DFT results

crystal  case  method  remark  result
near-interface Si dangling bond backbonded to 2 Si + 1 O, SiO2 on Si(001), model 3  0.7 Å into the Si from interface 2, total charge +1, reaction: Si-H + H in a bond of the channel → bare Si + H2  r²SCAN  one path at one site in one model; the H2 is bound to the site; the same calculation in HSE06 missed its lab check  forward barrier 1.00 eV; reverse barrier 0.57 eV; reaction energy (final less initial state) 0.43 eV
regular Si-N bond at the nitrogen-treated SiO2/4H-SiC interface, polar faces  0.3 Å into the amorphous SiO2 from interface 1, the Si face, (0001), of 4H-SiC against nitrided SiO2, total charge 0, reaction: Si-N + NH3 → Si-NH2 + H-N  r2SCAN+rVV10  one path at one site in one model; more than one step, with one saddle converged; not checked against measurements  forward barrier 2.99 eV; reverse barrier 0.82 eV
an O vacancy near the interface of amorphous Al2O3 on ZnO(11-20)  0.5 Å into the ZnO from interface 1, total charge +2, reaction: H in the O vacancy + H on a nearby anion → the vacancy + H2  r²SCAN  one path at one site in one model; the reactants have a lower arrangement; not checked against measurements  forward barrier 0.89 eV; reaction energy (final less initial state) 0.78 eV
O vacancy near the interface of orthorhombic HfO2(100) on amorphous SiO2  5.0 Å into the amorphous SiO2 from interface 1, total charge +1, reaction: Si-H-Si → Si-Si + H on a nearby anion  HISS  one path at one site in one model; not checked against measurements  forward barrier 1.66 eV